We ran r²SCAN on CeCm5N6 (C2/m) and found that its 5d-projected local density of states at the Fermi level per eV per cerium atom is 0.12, its 4f-projected local density of states at the Fermi level per eV per cerium atom is 1.46, its Cm 6d PDOS at EF (states/eV/Cm atom) is 0.18, its Cm 5f PDOS at EF (states/eV/Cm atom) is 0.036 and its 2p-projected local density of states at the Fermi level per eV per nitrogen atom is 0.030. We ran r²SCAN on Y5Zr (Cmmm) and found that its 4d-projected local density of states at the Fermi level per eV per yttrium atom is 0.71 and its 4d-projected local density of states at the Fermi level per eV per zirconium atom is 1.04. When MgCm2IrO6 (P21/c) is calculated with r²SCAN, the Cm 6d PDOS at EF (states/eV/Cm atom) is 0.025, the Cm 5f PDOS at EF (states/eV/Cm atom) is 0.042, the 5d-projected local density of states at the Fermi level per eV per iridium atom is 0.80 and the 2p-projected local density of states at the Fermi level per eV per oxygen atom is 0.087. When RhInSn3 (C2/m) is calculated with r²SCAN, the 4d-projected local density of states at the Fermi level per eV per rhodium atom is 0.25, the 5s-projected local density of states at the Fermi level per eV per indium atom is 0.059, the 5p-projected local density of states at the Fermi level per eV per indium atom is 0.22, the 5s-projected local density of states at the Fermi level per eV per tin atom is 0.053 and the 5p-projected local density of states at the Fermi level per eV per tin atom is 0.30. When Sc3AsTe3 (P63/m) is calculated with r²SCAN+rVV10, the 3d-projected local density of states at the Fermi level per eV per scandium atom is 0.10, the 4s-projected local density of states at the Fermi level per eV per arsenic atom is 0.003, the 4p-projected local density of states at the Fermi level per eV per arsenic atom is 0.019, the 5s-projected local density of states at the Fermi level per eV per tellurium atom is 0.00 and the 5p-projected local density of states at the Fermi level per eV per tellurium atom is 0.023. We ran r²SCAN on Ta3Mo5 (Immm) and found that its 5d-projected local density of states at the Fermi level per eV per tantalum atom is 0.29 and its 4d-projected local density of states at the Fermi level per eV per molybdenum atom is 0.39. When YRh2Ga5 (Immm) is calculated with r²SCAN, the 4d-projected local density of states at the Fermi level per eV per yttrium atom is 0.47, the 4d-projected local density of states at the Fermi level per eV per rhodium atom is 0.46, the 4s-projected local density of states at the Fermi level per eV per gallium atom is 0.033 and the 4p-projected local density of states at the Fermi level per eV per gallium atom is 0.27. When Ca6Sn2ON (Fm-3m) is calculated with r²SCAN, the 3d-projected local density of states at the Fermi level per eV per calcium atom is 0.29, the 5s-projected local density of states at the Fermi level per eV per tin atom is 0.006, the 5p-projected local density of states at the Fermi level per eV per tin atom is 1.37, the 2p-projected local density of states at the Fermi level per eV per oxygen atom is 0.032 and the 2p-projected local density of states at the Fermi level per eV per nitrogen atom is 0.090. We ran r²SCAN on Ca2NiCu3Ga4 (P-4m2) and found that its 3d-projected local density of states at the Fermi level per eV per calcium atom is 0.41, its 3d-projected local density of states at the Fermi level per eV per nickel atom is 0.65, its 3d-projected local density of states at the Fermi level per eV per copper atom is 0.11, its 4s-projected local density of states at the Fermi level per eV per gallium atom is 0.049 and its 4p-projected local density of states at the Fermi level per eV per gallium atom is 0.53. We ran r²SCAN on NiPt9Zn2 (P4/mmm) and found that its 3d-projected local density of states at the Fermi level per eV per nickel atom is 1.72, its 5d-projected local density of states at the Fermi level per eV per platinum atom is 0.86 and its 3d-projected local density of states at the Fermi level per eV per zinc atom is 0.009. We ran r²SCAN on Zr2P3S (P4mm) and found that its 4d-projected local density of states at the Fermi level per eV per zirconium atom is 0.25, its 3p-projected local density of states at the Fermi level per eV per phosphorus atom is 0.12 and its 3p-projected local density of states at the Fermi level per eV per sulfur atom is 0.057. We ran r²SCAN on Ag2AuZn7 (Cm) and found that its 4d-projected local density of states at the Fermi level per eV per silver atom is 0.035, its 5d-projected local density of states at the Fermi level per eV per gold atom is 0.048 and its 3d-projected local density of states at the Fermi level per eV per zinc atom is 0.005. When Zr4Pt (I4/m) is calculated with r²SCAN, the 4d-projected local density of states at the Fermi level per eV per zirconium atom is 0.86 and the 5d-projected local density of states at the Fermi level per eV per platinum atom is 0.16. When BaMg2Tl2 (I4/mmm) is calculated with r²SCAN, the 5d-projected local density of states at the Fermi level per eV per barium atom is 0.53, the 6s-projected local density of states at the Fermi level per eV per thallium atom is 0.032 and the 6p-projected local density of states at the Fermi level per eV per thallium atom is 0.73. We ran r²SCAN on TiNb4Rh5 (P4/mmm) and found that its 3d-projected local density of states at the Fermi level per eV per titanium atom is 0.73, its 4d-projected local density of states at the Fermi level per eV per niobium atom is 0.96 and its 4d-projected local density of states at the Fermi level per eV per rhodium atom is 0.39. When Sr2NiGe3 (Fmmm) is calculated with r²SCAN, the 4d-projected local density of states at the Fermi level per eV per strontium atom is 0.32, the 3d-projected local density of states at the Fermi level per eV per nickel atom is 0.69, the 4s-projected local density of states at the Fermi level per eV per germanium atom is 0.011 and the 4p-projected local density of states at the Fermi level per eV per germanium atom is 0.35. We ran r²SCAN on LaPd2Si (Cmcm) and found that its 5d-projected local density of states at the Fermi level per eV per lanthanum atom is 0.67, its 4f-projected local density of states at the Fermi level per eV per lanthanum atom is 0.096, its 4d-projected local density of states at the Fermi level per eV per palladium atom is 0.24 and its 3p-projected local density of states at the Fermi level per eV per silicon atom is 0.52. We ran r²SCAN on La2Pd3InGe4 (P-4m2) and found that its 4p-projected local density of states at the Fermi level per eV per germanium atom is 0.31. When Sc5PSe5 (C2/m) is calculated with r²SCAN, the 3d-projected local density of states at the Fermi level per eV per scandium atom is 0.65, the 3p-projected local density of states at the Fermi level per eV per phosphorus atom is 0.049 and the 4p-projected local density of states at the Fermi level per eV per selenium atom is 0.052. When Sr3Rh2Bi4 (C2/m) is calculated with r²SCAN+rVV10, the 4d-projected local density of states at the Fermi level per eV per strontium atom is 0.24, the 4d-projected local density of states at the Fermi level per eV per rhodium atom is 0.68, the 6s-projected local density of states at the Fermi level per eV per bismuth atom is 0.028 and the 6p-projected local density of states at the Fermi level per eV per bismuth atom is 0.33. We ran r²SCAN on TiTaCrIr (F-43m) and found that its 3d-projected local density of states at the Fermi level per eV per titanium atom is 0.16, its 5d-projected local density of states at the Fermi level per eV per tantalum atom is 0.13, its 3d-projected local density of states at the Fermi level per eV per chromium atom is 0.27 and its 5d-projected local density of states at the Fermi level per eV per iridium atom is 0.053. We ran r²SCAN on YNiSn (Pnma) and found that its 4d-projected local density of states at the Fermi level per eV per yttrium atom is 0.55, its 3d-projected local density of states at the Fermi level per eV per nickel atom is 0.51, its 5s-projected local density of states at the Fermi level per eV per tin atom is 0.020 and its 5p-projected local density of states at the Fermi level per eV per tin atom is 0.38. When Sr2IrSnN (P4/mmm) is calculated with r²SCAN, the 4d-projected local density of states at the Fermi level per eV per strontium atom is 0.25, the 5d-projected local density of states at the Fermi level per eV per iridium atom is 0.85, the 5s-projected local density of states at the Fermi level per eV per tin atom is 0.052, the 5p-projected local density of states at the Fermi level per eV per tin atom is 1.34 and the 2p-projected local density of states at the Fermi level per eV per nitrogen atom is 0.22. We ran r²SCAN on Cu3Au-type TaIr3 and found that its 5d-projected local density of states at the Fermi level per eV per tantalum atom is 0.11 and its 5d-projected local density of states at the Fermi level per eV per iridium atom is 0.30.